DFT results

| compound | symmetry | case | theory | density of electronic states g(E) within roughly 0.4 eV on either side of the Fermi level [states/eV per atom] |
|---|---|---|---|---|
| V₇Rh | I4/mmm | zirconium replacing vanadium (next to 1 Rh and 13 V), 1 in 28 | DFT-HSE06 | 0.766 |
| VHfTaC₃ | P3m1 | - | DFT-r2SCAN | 0.298 |
| Sr₄YSe₅ | I4/m | - | DFT-HSE06 | 0.240 |
| MgLa₂Zn₄In₃ | C222 | silver replacing indium (4-fold site), 1 in 9 | DFT-PBEsol | 0.474 |